Simulation summary

Crystal; System; Theory; Remark; Result
F-43m phase of GaAs with Si-for-Ga substitution at 6.25% of the Ga positions (doping level 1.4×10²¹ cm⁻³); periodic array of neutral dopants, at the undoped r2SCAN lattice, no spin-orbit coupling; LAK on r²SCAN geometries; not checked against measurements; "shift of the valence band edge on doping (aligned at the host's cores) -0.108 eV; spectral weight kept by the valence band edge 98 %; share of the valence band edge on Si 0.8 %; shift of the conduction band edge on doping (aligned at the host's cores) -0.182 eV; spectral weight kept by the conduction band edge 95 %; share of the conduction band edge on Si 4.8 %"
crystalline Si3Ge (P-4m2) with 3.8×10²⁰ cm⁻³ of Al impurities at 3.12% Ge-site occupancy; ordered alloy, periodic array of neutral dopants, at the undoped r2SCAN lattice, no spin-orbit coupling; TASK on r²SCAN geometries; not checked against measurements; "shift of the valence band edge on doping (aligned at the host's cores) 0.073 eV; spectral weight kept by the valence band edge 95 %; share of the valence band edge on Al 1.7 %; shift of the conduction band edge on doping (aligned at the host's cores) 0.039 eV; spectral weight kept by the conduction band edge 98 %; share of the conduction band edge on Al 0.4 %"
P63mc 4H-SiC with 2.08% Ge occupancy of the Si sublattice (1.0×10²¹ cm⁻³); periodic array of neutral dopants, site beside 4 C (hexagonal), at the undoped r2SCAN lattice, site symmetry 3m, no spin-orbit coupling; HSE06 on r²SCAN geometries; "not checked against measurements; another form is close in energy, and other methods may prefer it"; "shift of the valence band edge on doping (aligned at the host's cores) 0.004 eV; spectral weight kept by the valence band edge 99 %; share of the valence band edge on Ge 0.8 %; shift of the conduction band edge on doping (aligned at the host's cores) 0.017 eV; spectral weight kept by the conduction band edge 99 %; share of the conduction band edge on Ge 1.2 %"
4H-SiC:Ge (P63mc, 0.781% of Si sites, [Ge] = 3.8×10²⁰ cm⁻³); periodic array of neutral dopants, site beside 4 C (hexagonal), at the undoped r2SCAN lattice, site symmetry 3m, no spin-orbit coupling; r²SCAN; "not checked against measurements; another form is close in energy, and other methods may prefer it"; "shift of the valence band edge on doping (aligned at the host's cores) 0.002 eV; spectral weight kept by the valence band edge 100 %; share of the valence band edge on Ge 0.3 %; shift of the conduction band edge on doping (aligned at the host's cores) 0.006 eV; spectral weight kept by the conduction band edge 99 %; share of the conduction band edge on Ge 0.5 %"
Si:Ga (Fd-3m, [Ga] = 9.2×10²⁰ cm⁻³, 1.85% of Si sites); periodic array of neutral dopants, at the undoped r2SCAN lattice, no spin-orbit coupling; LAK on r²SCAN geometries; not checked against measurements; "shift of the valence band edge on doping (aligned at the host's cores) 0.184 eV; spectral weight kept by the valence band edge 88 %; share of the valence band edge on Ga 8.5 %; shift of the conduction band edge on doping (aligned at the host's cores) 0.070 eV; spectral weight kept by the conduction band edge 99 %; share of the conduction band edge on Ga 1.5 %"
P-site-doped InP (F-43m) with 3.1×10²⁰ O atoms per cm³ (1.56% of that sublattice); periodic array of neutral dopants, at the undoped r2SCAN+rVV10 lattice, no spin-orbit coupling; LAK on r²SCAN geometries; not checked against measurements; "shift of the valence band edge on doping (aligned at the host's cores) -0.024 eV; spectral weight kept by the valence band edge 96 %; share of the valence band edge on O 0.3 %"
F-43m 3C-SiC with 0.926% Sn occupancy of the Si site (4.5×10²⁰ cm⁻³); periodic array of neutral dopants, at the undoped r2SCAN lattice, no spin-orbit coupling; TASK on r²SCAN geometries; not checked against measurements; "shift of the valence band edge on doping (aligned at the host's cores) 0.005 eV; spectral weight kept by the valence band edge 98 %; share of the valence band edge on Sn 0.9 %; shift of the conduction band edge on doping (aligned at the host's cores) 0.006 eV; spectral weight kept by the conduction band edge 99 %; share of the conduction band edge on Sn 1.3 %"
SnO2 (P42/mnm) with Cl on 3.12% of the O sites (1.7×10²¹ cm⁻³); periodic array of neutral dopants, at the undoped r2SCAN lattice, site symmetry mm2, no spin-orbit coupling; r²SCAN; "not checked against measurements; another form is close in energy, and other methods may prefer it"; "shift of the valence band edge on doping (aligned at the host's cores) -0.032 eV; spectral weight kept by the valence band edge 94 %; share of the valence band edge on Cl 2.2 %; shift of the conduction band edge on doping (aligned at the host's cores) -0.037 eV; spectral weight kept by the conduction band edge 97 %; share of the conduction band edge on Cl 1.5 %"